With RPA@r²SCAN, we obtain for AuLi₅O₄ in C2/m a formation energy from the elements of -1.7 eV per atom.
Calculations on AuIn₂Zn in P6₃/mmc with r2SCAN yield a formation energy from the elements of -0.1 eV per atom.
With HSE06, we obtain for C₄MoTaTi₂ in P2/m (remark: doubtful: it includes the strain energy of another functional's geometry) a formation energy from the elements of -0.7 eV per atom.
With WC, we obtain for Ag₃Au₂In₂Ni in C222 (remark: doubtful: it includes the strain energy of another functional's geometry) a formation energy from the elements of -0.1 eV per atom.
With HSE06, we obtain for Ge₇Si₄Sn in P1 a formation energy from the elements of 0.0 eV per atom.
Calculations on ordered Mg₀.₅Zn₀.₅S₀.₂₅Se₀.₇₅ in R3m with r2SCAN yield a formation energy from the elements of -1.2 eV per atom.
With PET-MAD-S 1.6 (machine-learned potential), we obtain for GeNbY in P4/nmm a formation energy from the elements of -0.7 eV per atom.
With LDA, we obtain for I₂O₂Pb₂Zn in C2/m a formation energy from the elements of -1.2 eV per atom.